Calculated properties

rev-vdW-DF2 predicts that the band of the rock of CH3 bonded to Si (mixed with the torsion of OH bonded to Si; the 2nd highest in wavenumber of 3 such; one mode per cell) at the reacting site after the step O-H* + SiMe3(OMe) → O-SiMe2(OMe)* + CH4 on amorphous SiO2 with 4.1 OH per nm² (1.5 nm² cell) (remark: not checked against measurements; one small patch, and a learned potential made the glass; the product may have lower forms) has an IR intensity per cell from the dynamic dipole normal to the surface of 8.2 km/mol. rev-vdW-DF2 predicts that the band of the bend of CH bonded to two C and Ru (mixed with the C-C stretch of CH bonded to two C and Ru; the highest in wavenumber of 6 such; 2 modes per cell) at the reacting site after the step RuCp2 → Ru(C5H5)* + C5H5* on clean Ta(110) (1.2 nm² surface cell) (remark: not checked against measurements; the product may have lower forms) has an IR intensity per cell from the dynamic dipole normal to the surface of 0.1 km/mol. r2SCAN+rVV10 gives the band of the antisymmetric Hf-O stretch of OH bonded to two Hf (one mode per cell) at the reacting site after the step O-H* + HfCl4 → O-HfCl3* + HCl on a-HfO$_2$ terminated by OH at an areal density of 6.7 nm⁻² (1.2 nm² surface cell) (remark: not checked against measurements; one small patch, and a learned potential made the glass; the product may have lower forms) an IR intensity per cell from the dynamic dipole normal to the surface of 40 km/mol. GGA-PBEsol predicts that the band of the antisymmetric Ge-Si stretch of SiH bonded to two Ge and Si (mixed with the motion of the slab's own bonds; one mode per cell) at the reacting site after the step SiH2* → SiH* + H* (bridging neighbouring atoms of two dimers in one row (Ge and Ge)) on otherwise clean Si(001)-2×1 whose top layer is Ge (2.4 nm² surface cell) (remark: not checked against measurements; the product may have lower forms) has an IR intensity per cell from the dynamic dipole normal to the surface of 0.0 km/mol. r2SCAN+rVV10 predicts that the band of the antisymmetric deformation of CH3 bonded to Al and Mo (the lower in wavenumber of 2 such; one mode per cell) at the reacting site after the step AlHMe2 → AlMe2* + H* on clean Mo(110) (1.1 nm² surface cell) (remark: not checked against measurements; the product may have lower forms) has an IR intensity per cell from the dynamic dipole normal to the surface of 0.1 km/mol. rev-vdW-DF2 predicts that the band of the antisymmetric C-H stretch of CH3 bonded to Si (4 modes per cell) at the reacting site before the step O-H* + O-SiMe2(NMe2)* → (O)2SiMe2* + HNMe2 (earlier: SiMe2(NMe2)2 binds at O-H and loses NMe2 as HNMe2) on a-InGaZnO$_4$ terminated by OH at an areal density of 6.9 nm⁻² (1.2 nm² surface cell) (remark: not checked against measurements; one small patch, and a learned potential made the glass) has an IR intensity per cell from the dynamic dipole normal to the surface of 4.7 km/mol. GGA-PBEsol gives the band of the antisymmetric Si-C stretch of CH3 bonded to Si (mixed with the rock of CH3 bonded to Si; one mode per cell) at the reacting site after the step O-H* + SiMe3(NMe2) → O-SiMe3* + HNMe2 on hydroxylated m-ZrO$_2$(001) surface at a bridging OH coverage of 7.5 nm⁻² (1.1 nm² surface cell) (remark: not checked against measurements; the product may have lower forms) an IR intensity per cell from the dynamic dipole normal to the surface of 0.4 km/mol. r2SCAN+rVV10 gives the band of the skeletal bend at N bonded to two C and two Ru (mixed with the rock of CH3 bonded to N; the higher in wavenumber of 2 such; one mode per cell) at the reacting site after the step Ta(NMe2)5 → Ta(NMe2)4* + NMe2* on bare Ru(0001) (1.0 nm² cell) (remark: not checked against measurements; the product may have lower forms) an IR intensity per cell from the dynamic dipole normal to the surface of 0.0 km/mol. rev-vdW-DF2 predicts that the band of the Si-N stretch of NH bonded to two Si (mixed with the Si-F stretch of F bonded to Si; one mode per cell) on amorphous Si3N4 with 4.3 F and 4.3 NH per nm² (1.2 nm² cell) (remark: not checked against measurements; one small patch, and a learned potential made the glass) has an IR intensity per cell from the dynamic dipole normal to the surface of 2.0 km/mol. r2SCAN+rVV10 gives the band of the symmetric P-H stretch of PH2 bonded to Ge (one mode per cell) at the reacting site after the step PH3(g) → PH2* + H* (at two bonded surface atoms (bare Ge and bare Ge)) on otherwise H-covered Ge(110) (1.4 nm² cell) (remark: not checked against measurements; the product may have lower forms) an IR intensity per cell from the dynamic dipole normal to the surface of 0.1 km/mol. GGA-PBEsol predicts that the band of the rock of CH3 bonded to Si (mixed with the antisymmetric Si-C stretch of CH3 bonded to Si; Al-O stretch of OH bonded to two Al; the 3rd highest in wavenumber of 3 such; 2 modes per cell) at the reacting site after the step O-H* + SiMe3(NMe2) → O-SiMe3* + HNMe2 on OH-terminated α-Al$_2$O$_3$(0001) with 15.3 bridging OH nm⁻² (1.4 nm² surface cell) (remark: not checked against measurements; the product may have lower forms; rough, from few k-points) has an IR intensity per cell summed over both in-plane directions of 49 km/mol. rev-vdW-DF2 gives the band of the wag of SH2 bonded to Zn (mixed with the rock of SH2 bonded to Zn; the higher in wavenumber of 2 such; one mode per cell) at the reacting site after the step S-H* + HfCl4 → S-HfCl3* + HCl on zinc-blende ZnS(110), with one H2S for each top Zn, a third of them split into SH and H (1.2 nm² cell) (remark: not checked against measurements; the product may have lower forms) an IR intensity per cell from the dynamic dipole normal to the surface of 2.6 km/mol.